SrAu2SnS4 (I222)
functional: DFT (PBEsol)
E_form: -0.7 eV per atom

Y2Cu6Al (P-3m1, No. 164)
functional: r²SCAN+SOC
remark: doubtful: it includes the strain energy of another functional's geometry
E_form: -0.3 eV per atom